r²SCAN molecular dynamics run on unterminated amorphous Al₂O₃, recoil ejection of O from the surface, 12.44 eV O recoil perpendicular to and away from the surface, site 0.71 Å below the outermost atom, 3 O–Al surface bonds, cell area 1.11 nm², 0 K, one run (remark: a learned potential made the glass) finished: O restoring force (t = 50.77 fs) = 0.53 eV/Å, O restoring force (t = 64.24 fs) = 0.25 eV/Å